First-principles data

We ran MS2 on NbTaGe in I4/mmm and found that its mean density of states in a window of roughly ±0.2 eV centred on EF is 0.544 states/eV per atom. When lead(II) selenide in Pm-3m is calculated with PBEsol, the mean density of states in a window of roughly ±0.2 eV centred on EF is 0.487 states/eV per atom and the average vF is 5.246 10⁵ m/s. We ran r²SCAN on C15 NbCr2 in Fd-3m (at 4.5 GPa) and found that its mean density of states in a window of roughly ±0.2 eV centred on EF is 1.006 states/eV per atom. We ran MS2 on Ta2Ir in I4/mmm (+1% uniaxial strain along [001]) and found that its mean density of states in a window of roughly ±0.2 eV centred on EF is 0.895 states/eV per atom, its average vF is 4.059 10⁵ m/s, its strain energy is 1.193 meV/atom and its σ (uniaxial, tension positive) is 2.604 GPa.